Calculated properties

With DFT (r2SCAN), we obtain for RbMgTlF4 (I4mm, #107) a lowest q = 0 optical phonon frequency ν_opt (minus sign if imaginary) of 52.60 cm⁻¹, a mean electronic dielectric constant ε_∞ of 2.624, an isotropically averaged refractive index n(λ → ∞) of 1.620 and a n_e − n_o of -0.055. Calculations on Ca2PtGaO6 (R-3) (at 4 GPa) with hybrid DFT (HSE06) yield a lowest q = 0 optical phonon frequency ν_opt (minus sign if imaginary) of 64.99 cm⁻¹. With DFT (LDA), we obtain for cotunnite-type ZrO2 (Pnma) a lowest q = 0 optical phonon frequency ν_opt (minus sign if imaginary) of 119.5 cm⁻¹, a mean electronic dielectric constant ε_∞ of 6.207 and an isotropically averaged refractive index n(λ → ∞) of 2.491. In the lab, ZrO2 (phase not stated) shows an electronic permittivity of 4.8 (refractive index squared) and a refractive index of 2.19. Calculations on KAuS (Cmcm) with PET-OMAD-S (machine-learned potential) yield a lowest q = 0 optical phonon frequency ν_opt (minus sign if imaginary) of 37.94 cm⁻¹.